r2SCANh gives MnAlBSnO$_6$ (space group R3) a net magnetization of 0.5 Bohr magnetons per atom.